Simulation summary

Q: What does RPBE give for tetragonal Ta2Se (100) (space group P4/nmm, no. 129) (5.0 Å slab) (remark: doubtful: it includes the strain energy of another functional's geometry)?
A: The surface formation energy is 1.72 J/m².